Simulation summary

According to r²SCAN, Mg2Ag3Au4 (space group C2/m) has an average net Bader charge per Mg atom of 1.63 e, an average net Bader charge per Ag atom of -0.11 e and an average net Bader charge per Au atom of -0.73 e.
At the r²SCAN+rVV10 level, C4H14CuK2N6O8 (space group P21/c, monoclinic) shows an average net Bader charge per K atom of 0.88 e, an average net Bader charge per Cu atom of 1.10 e, an average net Bader charge per C atom of 1.95 e, an average net Bader charge per O atom of -1.29 e, an average net Bader charge per N atom of -1.30 e and an average net Bader charge per H atom of 0.53 e.
According to r²SCAN, CoInZr3 (space group C2/m, monoclinic) has an average net Bader charge per Zr atom of 0.86 e, an average net Bader charge per Co atom of -1.75 e and an average net Bader charge per In atom of -0.83 e.
According to r²SCAN+U+rVV10, K3NaV2Cl9 (space group C2/m) has an average net Bader charge per K atom of 0.90 e, an average net Bader charge per Na atom of 0.87 e, an average net Bader charge per V atom of 1.64 e and an average net Bader charge per Cl atom of -0.76 e.
At the r²SCAN+rVV10 level, Ni2PdTe6 (space group P-31m, trigonal) shows an average net Bader charge per Ni atom of 0.09 e, an average net Bader charge per Pd atom of -0.19 e and an average net Bader charge per Te atom of 0.00 e.
At the r²SCAN level, LaCu2As2 (space group P4/nmm) shows an average net Bader charge per La atom of 1.63 e, an average net Bader charge per Cu atom of 0.04 e and an average net Bader charge per As atom of -0.86 e.
At the r²SCAN level, O6PtSr2Zn (space group I4/m, tetragonal) shows an average net Bader charge per Sr atom of 1.64 e, an average net Bader charge per Zn atom of 1.45 e, an average net Bader charge per Pt atom of 1.92 e and an average net Bader charge per O atom of -1.11 e.
According to r²SCAN, Ba2GaIn2 (space group C2/m, monoclinic) has an average net Bader charge per Ba atom of 1.20 e, an average net Bader charge per In atom of -0.82 e and an average net Bader charge per Ga atom of -0.78 e.
At the r²SCAN level, V2W (space group Fd-3m, cubic) shows an average net Bader charge per V atom of 0.29 e and an average net Bader charge per W atom of -0.58 e.
According to r²SCAN, HfIn6Ti5 (space group Immm, orthorhombic) has an average net Bader charge per Hf atom of 0.80 e, an average net Bader charge per Ti atom of 0.87 e and an average net Bader charge per In atom of -0.86 e.
According to r²SCAN, La3Pt8Sn (space group R3m, rhombohedral) has an average net Bader charge per La atom of 1.60 e, an average net Bader charge per Pt atom of -0.65 e and an average net Bader charge per Sn atom of 0.43 e.
At the r²SCAN level, FePd2Pt (space group P21/m, monoclinic) shows an average net Bader charge per Fe atom of 0.90 e, an average net Bader charge per Pd atom of -0.17 e and an average net Bader charge per Pt atom of -0.56 e.
According to r²SCAN, Ca4N8Nb3Zr (space group R-3m, rhombohedral) has an average net Bader charge per Ca atom of 1.39 e, an average net Bader charge per Zr atom of 2.24 e, an average net Bader charge per Nb atom of 2.18 e and an average net Bader charge per N atom of -1.79 e.
At the r²SCAN+rVV10 level, Sr3SnS4 (space group I4/mmm) shows an average net Bader charge per Sr atom of 1.52 e, an average net Bader charge per Sn atom of 1.01 e and an average net Bader charge per S atom of -1.39 e.
At the r²SCAN level, Ba3MgGa4 (space group Pmmn) shows an average net Bader charge per Ba atom of 1.11 e, an average net Bader charge per Mg atom of 1.20 e and an average net Bader charge per Ga atom of -1.14 e.
At the r²SCAN level, AgF9Te2 (space group P-1, triclinic) shows an average net Bader charge per Ag atom of 0.87 e, an average net Bader charge per Te atom of 2.78 e and an average net Bader charge per F atom of -0.71 e.
At the r²SCAN+rVV10 level, Cl6MgRbTl (space group P312, trigonal) shows an average net Bader charge per Rb atom of 0.89 e, an average net Bader charge per Tl atom of 1.41 e, an average net Bader charge per Mg atom of 1.74 e and an average net Bader charge per Cl atom of -0.67 e.
According to r²SCAN+U, Cl2F2FeK2 (space group C2/m, monoclinic) has an average net Bader charge per K atom of 0.88 e, an average net Bader charge per Fe atom of 1.46 e, an average net Bader charge per Cl atom of -0.79 e and an average net Bader charge per F atom of -0.82 e.
According to r²SCAN, Ba4O12Sb3Sr (space group Im-3m, cubic) has an average net Bader charge per Ba atom of 1.60 e, an average net Bader charge per Sr atom of 1.58 e, an average net Bader charge per Sb atom of 2.79 e and an average net Bader charge per O atom of -1.36 e.
At the r²SCAN level, Rh2AlSi (space group Cmcm) shows an average net Bader charge per Rh atom of -1.39 e, an average net Bader charge per Al atom of 1.96 e and an average net Bader charge per Si atom of 0.82 e.
According to r²SCAN+rVV10, Ag3ReBr2Cl6 (space group C2/m) has an average net Bader charge per Ag atom of 0.63 e, an average net Bader charge per Re atom of 1.86 e, an average net Bader charge per Br atom of -0.40 e and an average net Bader charge per Cl atom of -0.49 e.
At the r²SCAN+rVV10 level, Ba3Pt4Bi4 (space group P-1) shows an average net Bader charge per Ba atom of 1.32 e, an average net Bader charge per Pt atom of -0.98 e and an average net Bader charge per Bi atom of -0.02 e.
According to r²SCAN+rVV10, cesium tin iodide (CsSnI3) (space group Pnma, orthorhombic) has an average net Bader charge per Cs atom of 0.84 e, an average net Bader charge per Sn atom of 0.97 e and an average net Bader charge per I atom of -0.60 e.
At the r²SCAN level, Au2BaO8Sr4 (space group I4/mmm, tetragonal) shows an average net Bader charge per Ba atom of 1.56 e, an average net Bader charge per Sr atom of 1.59 e, an average net Bader charge per Au atom of 0.97 e and an average net Bader charge per O atom of -1.23 e.
At the r²SCAN level, CaCo4Sc (space group F-43m, cubic) shows an average net Bader charge per Ca atom of 1.20 e, an average net Bader charge per Sc atom of 1.45 e and an average net Bader charge per Co atom of -0.66 e.
According to r²SCAN+rVV10, Ag3S2Se2Ta (space group Cmm2, orthorhombic) has an average net Bader charge per Ag atom of 0.33 e, an average net Bader charge per Ta atom of 1.84 e, an average net Bader charge per Se atom of -0.64 e and an average net Bader charge per S atom of -0.78 e.
According to r²SCAN, Nb5Ru6Zn (space group Cmmm, orthorhombic) has an average net Bader charge per Nb atom of 1.18 e, an average net Bader charge per Ru atom of -1.02 e and an average net Bader charge per Zn atom of 0.23 e.
At the r²SCAN+U level, GeKO5Pu (space group C2/c, monoclinic) shows an average net Bader charge per K atom of 0.86 e, an average net Bader charge per Pu atom of 2.71 e, an average net Bader charge per Ge atom of 2.46 e and an average net Bader charge per O atom of -1.21 e.
According to r²SCAN, AlY2Zn2 (space group Immm, orthorhombic) has an average net Bader charge per Y atom of 1.51 e, an average net Bader charge per Zn atom of -1.46 e and an average net Bader charge per Al atom of -0.09 e.
According to r²SCAN, Ca5O15Ta4 (space group P-3m1, trigonal) has an average net Bader charge per Ca atom of 1.64 e, an average net Bader charge per Ta atom of 2.99 e and an average net Bader charge per O atom of -1.35 e.
At the r²SCAN+rVV10 level, Cs2CaAg2(SCN)6·2H2O (space group P21/c, monoclinic) shows an average net Bader charge per Cs atom of 0.88 e, an average net Bader charge per Ag atom of 0.46 e, an average net Bader charge per Ca atom of 1.67 e, an average net Bader charge per C atom of 0.54 e, an average net Bader charge per O atom of -1.27 e and an average net Bader charge per N atom of -1.43 e.
According to r²SCAN+U, Bi2NiO8Te (space group Cmmm, orthorhombic) has an average net Bader charge per Bi atom of 2.31 e, an average net Bader charge per Ni atom of 1.39 e, an average net Bader charge per Te atom of 3.37 e and an average net Bader charge per O atom of -1.17 e.